## InCd₃ in Pm3̄m, No. 221
LDA results
near-Fermi-level density of states (DOS, window half-width ≈ 0.2 eV): 0.306 states/eV per atom
mean Fermi speed: 14.09 10⁵ m/s

## A15 IrV₃, -1.5% uniaxial strain parallel to [001]
GGA-PBEsol results
near-Fermi-level density of states (DOS, window half-width ≈ 0.2 eV): 0.665 states/eV per atom
strain energy: 4.018 meV per atom
uniaxial stress (+ tensile, − compressive): -6.467 GPa

## HfTi2Cr in Immm
AM05 results
near-Fermi-level density of states (DOS, window half-width ≈ 0.2 eV): 1.188 states/eV per atom
mean Fermi speed: 2.606 10⁵ m/s

## WNbSe₄ in Cm, No. 8
LDA results
near-Fermi-level density of states (DOS, window half-width ≈ 0.2 eV): 0.403 states/eV per atom

## Ga4Sb3As in P3m1
HSE results
near-Fermi-level density of states (DOS, window half-width ≈ 0.2 eV): 0.016 states/eV per atom

## SnIn₂Sr₃Ge in Imm2, No. 44, keeping the Sr₃Al₂SnGe lattice
r²SCAN+SOC results
near-Fermi-level density of states (DOS, window half-width ≈ 0.2 eV): 0.268 states/eV per atom

## Co₃Ge₂ in R3̄m, No. 166
optB88-vdW results
near-Fermi-level density of states (DOS, window half-width ≈ 0.2 eV): 1.234 states/eV per atom
spin polarization near the Fermi level: -51.06 %
largest local spin magnetic moment μ_spin: 0.390 Bohr magnetons

## MoTa₄ in R3̄m, No. 166
GGA-PBEsol results
near-Fermi-level density of states (DOS, window half-width ≈ 0.2 eV): 1.038 states/eV per atom

## CoIrMoW in Pmmm, No. 47, ε_biax = -1.2% in the (001) plane
r²SCAN+SOC results
near-Fermi-level density of states (DOS, window half-width ≈ 0.2 eV): 0.536 states/eV per atom
mean Fermi speed: 5.933 10⁵ m/s
strain energy: 7.094 meV per atom
mean biaxial stress (tension positive): -6.898 GPa

## Y2RuNiZn in Imm2, +2% biaxial strain in the (001) plane, other dimensions held
mBEEF results
near-Fermi-level density of states (DOS, window half-width ≈ 0.2 eV): 0.651 states/eV per atom

## hexagonal Mn₃Ge in P6₃/mmc, No. 194
r²SCAN+rVV10 results
near-Fermi-level density of states (DOS, window half-width ≈ 0.2 eV): 0.724 states/eV per atom
spin polarization near the Fermi level: -25.53 %
largest local spin magnetic moment μ_spin: 3.562 Bohr magnetons
expt.: ordered moment = 2 μB (hexagonal, for Mn, neutron diffraction)

## CuAg₂SbO₄ in P1, No. 1, keeping the Ag₂CuAsO₄ lattice
GGA-PBEsol results
near-Fermi-level density of states (DOS, window half-width ≈ 0.2 eV): 0.258 states/eV per atom

## GaZr₄Hf in P4/mmm, No. 123
GGA-PBEsol results
near-Fermi-level density of states (DOS, window half-width ≈ 0.2 eV): 1.067 states/eV per atom
Hill-averaged shear modulus G_H: 35.74 GPa
VRH Young's modulus: 96.32 GPa
C11: 161.7 GPa
C12: 59.02 GPa
C13: 92.85 GPa

## MnIrCoGe in F-43m, at 12 GPa
LDA results
near-Fermi-level density of states (DOS, window half-width ≈ 0.2 eV): 0.561 states/eV per atom
mean Fermi speed: 3.184 10⁵ m/s
spin polarization near the Fermi level: -10.03 %
largest local spin magnetic moment μ_spin: 3.147 Bohr magnetons

## beta-Ni₄Mo
HSE results
near-Fermi-level density of states (DOS, window half-width ≈ 0.2 eV): 0.611 states/eV per atom

## In₂Mg in C2/c, No. 15
GGA-PBEsol results
near-Fermi-level density of states (DOS, window half-width ≈ 0.2 eV): 0.437 states/eV per atom
direction-averaged Drude plasma frequency: 7.750 eV
mean ρ_0 × λ over crystal directions: 9.596 10⁻¹⁶ Ω m²

## Mg3Cu2In in P4/mmm, on the lattice of Mg3Pd2In
r²SCAN+SOC results
near-Fermi-level density of states (DOS, window half-width ≈ 0.2 eV): 0.292 states/eV per atom

## Mo₇Nb in P4/mmm, No. 123
HSE results
near-Fermi-level density of states (DOS, window half-width ≈ 0.2 eV): 0.459 states/eV per atom

## AuRhIr₂Ba₂B₄ in C222, No. 21
vdW-DF3-opt2 results
near-Fermi-level density of states (DOS, window half-width ≈ 0.2 eV): 0.355 states/eV per atom

## BaIr2Si2 in I4/mmm, on the lattice of BaCo2Si2
TM results
near-Fermi-level density of states (DOS, window half-width ≈ 0.2 eV): 0.327 states/eV per atom

## Ir₂LaBaGe₂ in P4mm, No. 99
HSE12s results
remark: doubtful: it relaxed to a cell whose proportions differ from the given one's by over 8%
near-Fermi-level density of states (DOS, window half-width ≈ 0.2 eV): 0.518 states/eV per atom

## TaSi₂ in Fddd, No. 70, sheared by +6.75% between the [100] and [001] axes
r²SCAN results
near-Fermi-level density of states (DOS, window half-width ≈ 0.2 eV): 0.261 states/eV per atom
strain energy: 30.93 meV per atom
tangential stress: 9.875 GPa

## Sc2CuSn in F-43m
r²SCAN results
near-Fermi-level density of states (DOS, window half-width ≈ 0.2 eV): 1.713 states/eV per atom
mean Fermi speed: 1.688 10⁵ m/s

## AlMoTi₄ in P4/mmm, No. 123
HSE results
near-Fermi-level density of states (DOS, window half-width ≈ 0.2 eV): 0.928 states/eV per atom